{"formula": "CF3C(O)O* → CF3CO* + O* on Ru(0001)", "xc": "rev-vdW-DF2", "C-O distance in the transition state (breaking bond) [Å]": 1.67, "magnitude of the transition state's imaginary frequency (rigid slab) [cm-1]": 368, "net Bader charge on the adsorbate in the transition state [e]": -1.12, "zero-point correction to the forward barrier [eV]": -0.08}
{"formula": "CCCHO* → CHCC* + O* on Rh(211)", "xc": "rev-vdW-DF2", "C-O distance in the transition state (breaking bond) [Å]": 1.94, "magnitude of the transition state's imaginary frequency (rigid slab) [cm-1]": 424, "net Bader charge on the adsorbate in the transition state [e]": -1.16, "zero-point correction to the forward barrier [eV]": -0.08}